Simulation summary

HSE06 gives the As_{Si}-C_{i} associate in 4H-carborundum [P6_3mc] (lowest formation energy configuration for each q) (remark: the spin is unsure; the pair may not be bound; not checked against measurements) a lowest diagonal component of the elastic dipole tensor in its principal axes, for charge state +1 and a Fermi level at the valence band edge (positive if it swells the crystal) of 13.8 eV, a middle of the three eigenvalues of the elastic dipole P, charge state q = +1, Fermi level pinned at the VBM, P > 0 for expansion of 15.7 eV and a largest principal value of the elastic dipole tensor in charge state +1 with the Fermi level at the VBM (positive for lattice expansion) of 35.9 eV.